DFT results

Y2Ag (space group I4/mcm)
functional: r2SCAN+rVV10
formation energy: -0.16 eV per atom

BaPb2F6 (space group Immm)
functional: HSE06
formation energy: -2.94 eV per atom

Li2NiF6 (space group P312)
functional: r2SCAN+U
bulk modulus: 47 GPa

Ca3Hg4Po (space group R-3m)
functional: PBEsol, from the Fermi surface
mean plasma frequency: 2.95 eV

Hf2B3Cl (space group P-3m1)
functional: r2SCAN
formation energy: -1.24 eV per atom

AlVO4 (space group Cmm2)
functional: r2SCAN+rVV10
volume: 9.3 Å³ per atom

ordered K0.5Na0.5B5C (space group I4/m)
functional: r2SCAN
static dielectric constant: 7.7

Nb5As2I8 (space group C2/m)
functional: r2SCAN+rVV10
density: 5.72 g/cm³
cohesive energy: 4.05 eV/atom
states at Fermi level: 0.208 per eV per atom

Pd2Be (space group I4/mmm)
functional: r2SCAN
density: 9.92 g/cm³
energy above competing phases: -16 meV/atom
cohesive energy: 4.50 eV/atom
states at Fermi level: 0.30 per eV per atom

T-YNbO4
functional: HSE06
formation energy: -3.29 eV per atom

Cd2SnSe4 (space group P-42m)
functional: DD-RSH-CAM with spin-orbit coupling
computed excess of the least direct gap over the band gap by DD-RSH-CAM: 0.00 eV

La2BiN (space group P4/nmm)
functional: r2SCAN with spin-orbit coupling
inversion energy by r2SCAN (negative if inverted): -0.22 eV